r2SCAN meta-GGA gives the (010) monoclinic Ge2STe surface [P21/m] (8.0 Å thick) an E_vac − E_VBM of 4.93 eV.

PBEsol+D3(BJ) gives the (11-20) surface of Zn3S2Se [P3m1] (3.9 Å film) an E_vac − E_VBM of 6.02 eV.

MS1 gives the (010) monoclinic Cd2Pb4S3Se3 surface [C2/m] (12.4 Å thick) an E_vac − E_VBM of 4.66 eV.

r2SCAN meta-GGA gives the (010) monoclinic AgGeSiP3 surface [Cm] (7.5 Å thick) an E_vac − E_VBM of 5.41 eV.

r2SCAN+D3(BJ)-ATM predicts that the (010) orthorhombic Hg2MgSSe2 surface [Cmc21] (7.3 Å thick) has an E_vac − E_VBM of 5.96 eV.

r2SCAN meta-GGA predicts that the (010) orthorhombic NaC surface [Immm] (10.8 Å thick) has an E_vac − E_VBM of 5.38 eV.

DFT (PBEsol) predicts that the (110) orthorhombic In4PAs3 surface [Pmn21] (8.3 Å thick) has an E_vac − E_VBM of 4.92 eV.

MVS predicts that a 2D slab of rhombohedral ZnS2C2O6F6 [R-3] (thickness 1 layer) has an E_vac − E_VBM of 8.32 eV.

HSE06 hybrid DFT gives the (11-20) trigonal PdCs2TeO6 surface [P-3m1] (9.6 Å thick) an E_vac − E_VBM of 7.11 eV.

DFT-LDA gives a 2D slab of monoclinic Pt3Ti2Se10 [C2/m] (thickness 1 layer) an E_vac − E_VBM of 5.47 eV.

DFT (PBEsol) gives a 2D slab of GeO an E_vac − E_VBM of 5.73 eV.

r2SCAN+D3(BJ) gives S at the Se position (S_Se) in a sheet of MgPSe3 (on 1 of 24 sublattice sites) an E_vac − E_VBM of 6.27 eV.

HSE12s predicts that the (110) tetragonal La5As4Bi surface [I4/mmm] (6.2 Å thick) has an E_vac − E_VBM of 3.86 eV.

HSE06 hybrid DFT gives the (100) surface of PtSnTe [Pca21] (6.5 Å film) an E_vac − E_VBM of 4.50 eV.

WC gives the (010) monoclinic Al2Ga2NP3 surface [Cm] (3.7 Å thick) an E_vac − E_VBM of 5.91 eV.

DFT-LDA predicts that the (010) monoclinic SiGe surface [P21/m] (slab thickness 7.8 Å, H-passivated) has an E_vac − E_VBM of 4.68 eV.